Simulation summary

GaIn4PAs4 (Imm2, orthorhombic), under uniaxial strain of -2.4% in the [010] direction, other dimensions fixed / HSE06 hybrid DFT / theoretical energy gap: 0.67 eV